HSE06 on r2SCAN geometries gives an O atom (bonded to 2 Ga and 1 Zn; 2.49 Å from the defect) at interstitial H (charge -1; as H on metal; nearest metals Ga at 1.5 Å, Ga at 2.5 Å, Zn at 2.8 Å, Ga at 3.3 Å and Ga at 3.4 Å) in a-InGaZnO4 (low density, 5.53 g/cc) (remark: such values missed their lab check; a learned potential made the glass; usually not the lowest form at this charge; includes a lasting rearrangement of the glass) a ¹⁷O quadrupolar coupling constant C_Q of 5.16 MHz.